According to harmonic transition-state theory on r²SCAN+rVV10//rev-vdW-DF2, cyclo[C(CHCH3)CH(O)CHCHCH]* + O* → cyclo[C(CHCH2)CH(O)CHCHCH]* + OH* on Rh(100) (remark: the same calculation in rev-vdW-DF2 missed its lab check on barriers) has a log10 of the forward rate constant in s⁻¹ (200 °C, per site at unit coverages) of 1.8, a log10 of the forward rate constant in s⁻¹ (300 °C, per site at unit coverages) of 3.6, a log10 of the forward rate constant in s⁻¹ (400 °C, per site at unit coverages) of 4.9 and a log10 of the backward rate constant in s⁻¹ (300 °C, per site at unit coverages) of 0.7.

At the rev-vdW-DF2 level, the reaction cyclo[CH(SiH3)CHCHCHCH]* → cyclo[CH(SiH2)CHCHCHCH]* + H* on Mo/Si-terminated tetragonal MoSi2(110) (remark: this method missed its lab check; an earlier saddle may be higher) shows an activation barrier from the adsorbed reactant of 0.23 eV and an energy of the transition state relative to the gas-phase reactant of -2.23 eV.

According to HSE06 ΔSCF, a Hf atom (bonded to 6 O at 1.92 to 2.58 Å; 2.2 Å from the defect's centre; 4.7 Å into the amorphous HfO2 from the other interface) at an O vacancy (charge +2; 5.5 Å into the amorphous HfO2 from the interface) in a stack of amorphous SiO2 capped with amorphous HfO2 (remark: atoms' shifts narrowly missed their lab check; one small model of the interface; the frozen core made Hf's shifts 21% too large in test molecules) has a core-level Hf 4f binding-energy shift (relative to the mean line inside the amorphous HfO2 without the defect) of 0.24 eV.

At the DLPNO-CCSD(T)/CBS//B3LYP-D4 plus ωB97M-V/SMD solvation level, HO2⁻-mediated Si–H bond oxidation of the Si model cluster SiH(SiH3)F–H in water (3 further explicit waters, etchant at 1 mol/L, multistep oxidation) (remark: this method missed its lab check) shows a Gibbs energy of the intermediate relative to the separated reactants (adduct, 25 °C) of -27.3 kJ/mol, a Gibbs energy of the second transition state relative to the separated reactants (H-O forms, Si-H breaks, O-O breaks and H transfer, 25 °C) of 22.0 kJ/mol and a Gibbs energy of the product complex relative to the separated reactants (25 °C) of -466.4 kJ/mol.